compound  space group  system  functional  remark  result
gas-phase dissociative ionization e⁻ + ZrCl3(dmp) → ZrCl2(dmp)⁺ + Cl + 2 e⁻  -  dmp: 3-dimethylaminopropyl  B2GP-PLYP-D3(BJ)//ωB97X-D3(BJ)  not checked against measurements  thermodynamic energy threshold E<sub>thr</sub> at 0 K 10.51 eV
amorphous TiO2 with 4.1 OH per nm²  -  bis(ethylcyclopentadienyl)ruthenium adsorbed on a full inhibitor layer of acetic acid (bound by AcOH + OH* → C2H3O2* + H2O; 4.1 per nm²), less one molecule per cell,, 1.46 nm² cell  r²SCAN+rVV10  one patch of a glass that a learned potential made  closest Ru···H contact, Ru of the molecule to H of the surface 2.69 angstrom; z-position of the precursor Ru relative to the top heavy atom of the undisturbed layer 1.7 angstrom; net molecular charge in the adsorbed state (Bader partitioning) 0.06 e
amorphous phase of InGaZnO<sub>4</sub> (270 K/ps quench)  -  Zn atom (bonded to 5 O; to 4 O without the defect; 3.61 Å from the defect) at an O vacancy (charge 0; the missing O was bonded to 2 In and 1 Ga; nearest metals Ga at 1.1 Å, In at 2.0 Å, In at 3.0 Å, Zn at 3.2 Å and In at 3.6 Å)  r2SCAN meta-GGA  not checked against measurements; a learned potential made the glass; includes a lasting rearrangement of the glass; with the core hole its sign may differ  initial-state chemical shift of the Zn 1s binding energy from its mean in the defect-free film 0.04 eV; initial-state chemical shift of the Zn 1s XPS binding energy from the same atom's defect-free value -0.30 eV
4-layer stack of H-MoTe2 in AbA CaC AbA BcB stacking  -  stacking order: bottom → top, anions: uppercase  rev-vdW-DF2  not checked against measurements  lattice constant a (taken from the isolated layer and kept fixed) 3.523 angstrom; interlayer E<sub>bind</sub> (per interface) 22.77 meV Å⁻²; electrostatic potential step Δφ across the slab (vacuum above minus below) -58.5 mV; out-of-plane polarization P_2D (positive upward) -0.518 pC/m
Cu at the Σ5 [001] symmetric tilt grain boundary with (310) boundary plane in fcc Rh  -  solute coverage 1.09 atoms/nm²  DFT (PBEsol)  the same calculation in r2SCAN missed its lab check  segregation energy at the most stable site, relative to the most stable site in bulk Rh (negative = bound) -0.21 eV
clean RuAl(110)  -  Zn atom (in CH3Zn; bonded to C, and to 2 Ru of the surface) of reacted ZnMe2 (split into CH3Zn (on Ru) and CH3 (on Al and Ru)), surface coverage 1.00 nm⁻²  r²SCAN on r²SCAN+rVV10 geometries  other products may be lower  Bader charge on Zn in the ground state 0.42 e; QTAIM charge of Zn in the presence of the core hole, including the hole's charge 0.71 e; core-hole-induced increase in the adsorbate's Bader electron count (overestimates CT) 0.77
gaseous V(CF3)Cl3⁻  -  triplet, anion of: trichloro(trifluoromethyl)vanadium  ωB97X-D3(BJ)  -  charge on the V atom from Hirshfeld population analysis (HPA) 0.23 e; Hirshfeld partial charge of the trifluoromethyl (CF₃) ligand -0.35 e; per-atom Cl Hirshfeld charge -0.29 e; Hirshfeld spin population on the V atom 1.84; sum of Hirshfeld atomic spin populations over the trifluoromethyl ligand 0.01; Hirshfeld atomic spin population of each Cl 0.05
gas-phase electron-impact dissociative ionization Ir(CO)(NH<sub>3</sub>) + e⁻ → CO⁺ + Ir(NH<sub>3</sub>) + 2e⁻  -  -  PBE0-D3(BJ)//ωB97X-D3(BJ)  not checked against measurements  thermodynamic energy threshold E<sub>thr</sub> at 0 K 17.65 eV
beta-Si3N4  P63/m  C on N's site next to a vacancy of N, charge +2, C1 but nearly Cs symmetry  HSE06 at r²SCAN's lattice  the structure may be metastable in r2SCAN  minimum C-Si bond distance at the defect site 1.680 angstrom
IrH(PF3)3 adsorbed on Si-terminated IrSi(011) (axes b < a < c)  -  -  RPBE//rev-vdW-DF2  the same calculation in rev-vdW-DF2 missed its lab check  E<sub>f</sub> (vs. Ir(s), HF(g), PH<sub>3</sub>(g), H<sub>2</sub>(g)) -5.10 eV
bare tungsten(110)  -  reaction ZrCp(NMe2)3 → Zr(C5H5)(NMe2)2* + NMe2* (ZrCp(NMe2)3 = (cyclopentadienyl)tris(dimethylamido)zirconium), 1.13 nm² supercell  optB88-vdW//r²SCAN+rVV10  r2SCAN+rVV10 missed its lab check on barriers; crowded by its periodic images; the adsorbed molecule has a nearly broken bond  activation energy from the adsorbed state 0.84 eV
RuH<sub>2</sub>(PF<sub>3</sub>)<sub>4</sub>–purge–SiH<sub>2</sub>I<sub>2</sub>–purge sequence for thermal atomic layer deposition of RuSi on RuSi(110) (CsCl prototype, Ru/Si surface termination)  -  doses: 10 Pa for 2 s then 100 Pa for 10 s, with 5 s purges  a mean-field microkinetic model on r²SCAN+rVV10//rev-vdW-DF2 (worse than guessing on published processes)  this model missed its lab check; growth from the precursor alone may be false; some by-products' volatility is assumed; unlimited, CVD-like growth from an endless supply of gas, off the film's composition; the precursor alone deposits more if its residues can form a compound  net Ru atom uptake per ALD cycle at 400 °C 2.4 atoms/nm²; net Si atom uptake per ALD cycle at 400 °C 3.6 atoms/nm²
TiN(111) + 1 ML O (next-layer N sites) + 1/3 ML H (on O)  -  reaction O-H* + SiMe3(NMe2) → O-SiMe3* + HNMe2 (SiMe3(NMe2) = (dimethylamino)trimethylsilane), A = 0.93 nm², P = 10 Pa  transition-state theory on optB88-vdW//r²SCAN+rVV10  r2SCAN+rVV10 missed its lab check on sticking probabilities; a higher saddle may lie on the way  Arrhenius parameter E<sub>a</sub> for the rate constant from the adsorbed state at 250 °C 1.56 eV; base-10 logarithm of the unimolecular rate constant from the adsorbed state in s⁻¹ at 250 °C -5.1; log k<sub>b</sub> (base 10, backward reaction, s⁻¹) at 250 °C -2.1; log10 γ (γ = reaction probability per collision) at 250 °C -11.3
amorphous Si<sub>36</sub>N<sub>22</sub>C<sub>28</sub>H<sub>54</sub> (SiCN:H, [H] = 39 at.%)  -  reaction Si-N + HF → Si-F + H-N of one molecule with one Si-N bond, at one 1.76 Å bond picked for a low transition state, with the attacked Si bonded to 1 H, 1 N and 2 C, and the leaving N to 3 Si at angles of 106° and 117° to the bond, with the molecule beside it, before it reacts  r²SCAN+rVV10  the glass is a bond-switching model  Bader charge on the attacked Si atom 2.82 e; Bader charge on the leaving N atom -2.26 e; net atomic charge of the molecule's F from Bader analysis -0.80 e; Bader charge q(H) of the transferred atom 0.70 e
α-Al2O3  R-3c  Pd on Al's site, charge +1  r2SCAN meta-GGA  -  d(Pd–O) for the 3 closest O atoms 1.98 angstrom; longitudinal force constant Φ<sub>L</sub>(Pd–O) for the 3 O atoms nearest to Pd 14.0 eV/Å²; interatomic distance r between Pd and its 4th–6th closest O atoms 1.99 angstrom; radial spring constant between palladium and the 4th to 6th closest oxygen atoms 12.4 eV/Å²
monoclinic gallium oxide  -  vacancy–Al complex (V<sub>Ga</sub>–Al<sub>Ga</sub>), at the global minimum of its migration energy profile  r2SCAN meta-GGA  depends on the cell's size; a rival form or path lies close; not checked against measurements  Ω<sub>rel</sub> for q = -3 with E<sub>F</sub> at the valence-band maximum 1.2 Å3; relaxation volume (charge state -3, electron reservoir at the CBM) -20.4 Å3
wurtzite gallium nitride  P6<sub>3</sub>mc, hexagonal  Ga–P complex (Ga<sub>i</sub>–P<sub>N</sub>), charge +1, atom: P with 5 Ga at 2.24 to 2.32 Å, part of the defect  r²SCAN ΔSCF  such values missed their lab check, which had only other elements  P 2p core-level shift with respect to P_Ga in the +2 charge state -5.20 eV; initial-state component of the P 2p XPS chemical shift, referenced to phosphorus substituting for gallium in the +2 charge state -4.62 eV; final-state contribution to the P 2p core-level shift relative to P on the Ga site in charge state +2 -0.58 eV
otherwise clean In<sub>0.5</sub>Ga<sub>0.5</sub>P(110) surface  -  reaction H* + H* → H2(g) (recombinative desorption) at two bonded surface atoms (Ga-H and P-H), 1.36 nm² surface cell  ωB97M-V//r²SCAN+rVV10  not checked against measurements; one random arrangement of the alloy  ΔE to the non-interacting products (reaction energy) 0.43 eV; reaction energy to the adsorbed products, before desorption 0.32 eV; desorption energy of the gas-phase product 0.11 eV
Si<sub>3</sub>Ge:In (P-4m2, [In] = 2.5×10²⁰ cm⁻³, 2.08% of Ge sites)  -  ordered-alloy model without spin-orbit coupling, periodic arrangement of neutral dopant atoms, undoped bulk r2SCAN cell dimensions  LAK on r²SCAN geometries  not checked against measurements  doping-induced shift of the lowest sublevel of the split valence band edge -0.204 eV; VBM spectral weight (lowest split component) 20 %; doping-induced shift of the second-lowest sublevel of the split valence band edge 0.113 eV; second-lowest-sublevel spectral weight of the split valence band edge E<sub>v</sub> 76 %
tetragonal (P42/nmc) ZrO2 with Sc on 6.25% of the cation sites and compensating vacancies on 1.56% of the O sites  -  stress-free, one quasi-random Zr30Sc2O63 cell  HSE06 hybrid DFT  not checked against measurements  ⟨ε<sub>∞</sub>⟩ 4.70
OH-terminated α-cristobalite SiO<sub>2</sub>(101) bearing 4.9 single Si–OH groups per square nanometer  -  surface Si atom (bonded to 3 O, and to S of the adsorbate; 1.4 Å below the adsorbate-free surface's top heavy atom) beside reacted atomic S (turned into HOS (with OH from the slab, on Si)), surface coverage 0.61 nm⁻²  r²SCAN on r²SCAN+rVV10 geometries  other products may be lower  Bader charge on Si in the ground state 3.10 e; QTAIM charge of Si in the presence of the core hole, including the hole's charge 2.85 e
substitution of C<sub>2</sub>H<sub>2</sub>N<sub>3</sub>⁻ for H<sub>2</sub>O in aqueous [In(H<sub>2</sub>O)<sub>6</sub>]³⁺ to form [In(C<sub>2</sub>H<sub>3</sub>N<sub>3</sub>)(OH)(H<sub>2</sub>O)<sub>4</sub>]²⁺  -  ligand, in any protonation state: 1,2,4-triazole  r²SCAN-D4/SMD//B3LYP-D4 with no outer waters  the same calculation in ωB97M-V/SMD missed its lab check; the method's mean absolute error on like measurements is 8.8 log units  lg K for complex formation at 25 °C 17.1
adsorbed AlHCl<sub>2</sub> on Ru(0001)  -  -  detailed balance with unit sticking on rev-vdW-DF2  this method missed its lab check on binding energies  lg(k<sub>des</sub>/s⁻¹) at T = 200 °C -13.8; lg(k<sub>des</sub>/s⁻¹) at T = 300 °C -8.5; lg(k<sub>des</sub>/s⁻¹) at T = 400 °C -4.9
bare cubic TaN(100), distorted  -  N atom (in N2; bonded to N, and to Ta of the surface) of reacted N2O (split into N2 (on Ta) and O (on Ta)), coverage 0.65 per nm²  RPBE ΔSCF on r²SCAN+rVV10 geometries  its lab check passed, but had no case like this; the thin slab distorts; the surface is metastable, as it has a lower form; the slab is probably too thin, so it may be 0.4 eV off; other products may be lower  BE(N 1s) relative to the Fermi edge with single-line experimental calibration 399.98 eV; nitrogen 1s core-electron binding energy shift (ΔCEBE) from the same level in the substrate 1.53 eV